DFT-PBEsol gives a neutral Bi-on-Sb antisite (next to 3 Sb and 3 Te) in Ge2BiSb3Te8 (space group P1) (28-atom cell) a theoretical electronic gap between occupied and empty levels of 0.000 eV.
DFT-PBEsol predicts that Pb substituting for Al in Ga3AlN4 (space group Pm) (1 in 4) has an a-axis length of 5.217 angstrom, a b lattice parameter of 3.206 angstrom, a unit-cell parameter c of 5.544 angstrom, an avg. dopant–NN distance (4 neighbors) of 2.259 angstrom and a volume change per atom of 4.110 %.
DFT-PBEsol predicts that CaMg2Sb2 (space group P-3m1, no. 164) has a theoretical E_g (direct) of 1.363 eV.
DFT (r2SCAN) predicts that a neutral missing oxygen atom (v_{O}) (site 1 of 8) in silica (SiO2) (space group P1, no. 1) (silicon-rich, 24 atoms/cell) (remark: doubtful: it includes the strain energy of another functional's geometry) has an E_f of 1.56 eV.